1. Zn₂SnGeP₄ (#82): r²SCAN shear modulus 49 GPa, modulus of elasticity 121 GPa
2. Sr₂Rh₂Al (#15): r²SCAN shear modulus 27 GPa, modulus of elasticity 72 GPa
3. Ho₄GaGe₃ (#25): r²SCAN shear modulus 61 GPa, modulus of elasticity 149 GPa
4. Sc₃S₄ (#12): r²SCAN+rVV10 shear modulus 59 GPa, modulus of elasticity 145 GPa
5. Hf₃Te₂ (#139): r²SCAN+D4 shear modulus 34 GPa, modulus of elasticity 83 GPa
6. ThB2O5 (C2/c): r²SCAN shear modulus 38 GPa, modulus of elasticity 97 GPa
7. zircon-type ScAsO4 (I41/amd): r²SCAN shear modulus 77 GPa, modulus of elasticity 199 GPa
8. Na₅Nd₄Ge₄O₁₆F (#82): r²SCAN+rVV10 shear modulus 40 GPa, modulus of elasticity 106 GPa